Computed values

PBEsol+DMFT run on NbS (P-6m2) finished: largest long-lived d-shell local moment in the paramagnetic state = 0.103 μB, max. d-shell μ_inst = 1.719 μB, quasi-particle mass in units of the bare band mass = 1.120
PBEsol+DMFT run on TiAl3 (P63/mmc) finished: largest long-lived d-shell local moment in the paramagnetic state = 0.210 μB, max. d-shell μ_inst = 1.679 μB, quasi-particle mass in units of the bare band mass = 1.146
PBEsol+DMFT run on TaCo2Ga (Fm-3m), -1.2% biaxial strain in the (001) plane finished: largest long-lived d-shell local moment in the paramagnetic state = 0.476 μB, max. d-shell μ_inst = 1.457 μB, quasi-particle mass in units of the bare band mass = 1.845
PBEsol+DMFT run on MgNb2O5 (Cmcm), cell parameters taken from MgTi2O5 finished: largest long-lived d-shell local moment in the paramagnetic state = 0.095 μB, max. d-shell μ_inst = 1.389 μB
PBEsol+DMFT run on TaZrVN3 (P-6), cell parameters taken from TaNbVN3 finished: largest long-lived d-shell local moment in the paramagnetic state = 0.176 μB, max. d-shell μ_inst = 1.700 μB, quasi-particle mass in units of the bare band mass = 1.157
PBEsol+DMFT run on CaRh2O6 (P-31m) finished: largest long-lived d-shell local moment in the paramagnetic state = 0.439 μB, max. d-shell μ_inst = 1.542 μB, quasi-particle mass in units of the bare band mass = 1.308
PBEsol+DMFT run on CsCl-type CoGa finished: largest long-lived d-shell local moment in the paramagnetic state = 0.204 μB, max. d-shell μ_inst = 1.371 μB, quasi-particle mass in units of the bare band mass = 1.487
PBEsol+DMFT run on FePt2Cd (P4/mmm) finished: largest long-lived d-shell local moment in the paramagnetic state = 2.833 μB, max. d-shell μ_inst = 2.985 μB
PBEsol+DMFT run on Ni4MgSb (C2/m) finished: largest long-lived d-shell local moment in the paramagnetic state = 0.126 μB, max. d-shell μ_inst = 0.944 μB, quasi-particle mass in units of the bare band mass = 1.509
PBEsol+DMFT run on Rb2NbSeCl5 (I4mm) finished: largest long-lived d-shell local moment in the paramagnetic state = 0.000 μB, max. d-shell μ_inst = 1.565 μB
PBEsol+DMFT run on TaNb2Au6 (R-3m), at 8 GPa finished: largest long-lived d-shell local moment in the paramagnetic state = 0.085 μB, max. d-shell μ_inst = 1.758 μB, quasi-particle mass in units of the bare band mass = 1.077
PBEsol+DMFT run on RhIn2 (I4/mcm) finished: largest long-lived d-shell local moment in the paramagnetic state = 0.049 μB, max. d-shell μ_inst = 1.141 μB, quasi-particle mass in units of the bare band mass = 1.054
PBEsol+DMFT run on Ni2PtAg3Bi6 (R-3), -1% isotropic strain within the (0001) plane finished: largest long-lived d-shell local moment in the paramagnetic state = 0.051 μB, max. d-shell μ_inst = 0.952 μB, quasi-particle mass in units of the bare band mass = 1.093
PBEsol+DMFT run on ZrTiAg2Cu2In2 (P-4m2), cell parameters taken from ZrTiPd2Cu2In2 finished: largest long-lived d-shell local moment in the paramagnetic state = 0.279 μB, max. d-shell μ_inst = 1.703 μB, quasi-particle mass in units of the bare band mass = 1.159
PBEsol+DMFT run on Fe3PdP (Pm-3m) finished: largest long-lived d-shell local moment in the paramagnetic state = 2.249 μB, max. d-shell μ_inst = 2.517 μB
PBEsol+DMFT run on Nb3CON (Imm2) finished: largest long-lived d-shell local moment in the paramagnetic state = 0.033 μB, max. d-shell μ_inst = 1.637 μB, quasi-particle mass in units of the bare band mass = 1.077
PBEsol+DMFT run on AlB2-type NbB2, +0.8% isotropic strain within the (10-10) plane finished: largest long-lived d-shell local moment in the paramagnetic state = 0.072 μB, max. d-shell μ_inst = 1.678 μB, quasi-particle mass in units of the bare band mass = 1.065
PBEsol+DMFT run on TiV3 (Cmcm) finished: largest long-lived d-shell local moment in the paramagnetic state = 0.465 μB, max. d-shell μ_inst = 1.987 μB, quasi-particle mass in units of the bare band mass = 1.374
PBEsol+DMFT run on TiSnPtSe6 (P312), at 6 GPa finished: largest long-lived d-shell local moment in the paramagnetic state = 0.116 μB, max. d-shell μ_inst = 1.437 μB, quasi-particle mass in units of the bare band mass = 1.116
PBEsol+DMFT run on B27 TiSi, -0.5% isotropic strain within the (001) plane finished: largest long-lived d-shell local moment in the paramagnetic state = 0.066 μB, max. d-shell μ_inst = 1.639 μB, quasi-particle mass in units of the bare band mass = 1.138
PBEsol+DMFT run on BaRhO6I (P312) finished: largest long-lived d-shell local moment in the paramagnetic state = 0.036 μB, max. d-shell μ_inst = 1.048 μB
PBEsol+DMFT run on B19 TiAu, -3% biaxial (100) strain at constant perpendicular cell length finished: largest long-lived d-shell local moment in the paramagnetic state = 0.489 μB, max. d-shell μ_inst = 1.720 μB, quasi-particle mass in units of the bare band mass = 1.521
PBEsol+DMFT run on Hf4CoP (I422) finished: largest long-lived d-shell local moment in the paramagnetic state = 0.180 μB, max. d-shell μ_inst = 1.446 μB, quasi-particle mass in units of the bare band mass = 1.081
PBEsol+DMFT run on Cs2NaRhF6 (Fm-3m) finished: largest long-lived d-shell local moment in the paramagnetic state = 0.018 μB, max. d-shell μ_inst = 0.790 μB